crystal; symmetry; method; result
SrLaPd2P2; P6_3/mmc, no. 194; r2SCAN; "unscreened plasma energy of free electrons 3.72 eV; least unscreened plasma energy over polarisations 0.49 eV; lowest plasmon 13.70 eV; sunlight absorbed by an opaque piece 55 %; daylight through a 10 nm film 37 %; width of hyperbolic range 0.37 eV"
LiSrGaP2; C2/m, no. 12; r2SCAN; "energy above hull 59 meV/atom; cohesive energy 3.51 eV/atom; density 3.58 g/cm³"
Rb6Si10O23; Amm2, no. 38; r2SCAN; mean electron effective mass 0.48 electron masses
MgTi2Rh5B2; P4/mbm; r2SCAN; "states at the Fermi level per eV per atom of its element (Ti 3d) 0.50; states at the Fermi level per eV per atom of its element (Rh 4d) 0.24; states at the Fermi level per eV per atom of its element (B 2p) 0.088"
Y2Ni4Sn3; Cmce, no. 64; r2SCAN; "absorption of a small sphere in water (400 to 700 nm) 18 μm²/μm³; absorption of a small sphere in water (700 to 1350 nm) 6.3 μm²/μm³"
Ra(HF2)2; Fddd, no. 70; r2SCAN+SOC; "valence spin splitting 0.00 meV; valence spin splitting coefficient α 0.00 eV Å; conduction spin splitting 0.00 meV; conduction spin splitting coefficient α 0.00 eV Å"
Pr2O2BrCl; P4mm, no. 99; r2SCAN shifted to the HSE06 gap; "refractive index at long wavelengths 2.02; electronic permittivity 4.09; refractive index at 589 nm 2.06; birefringence at long wavelengths 0.045; birefringence at 589 nm 0.047; Abbe number 38"
NbVW2; F-43m; r2SCAN; "mean Bader charge (Nb) 0.57 e; mean Bader charge (V) 0.69 e; mean Bader charge (W) -0.63 e"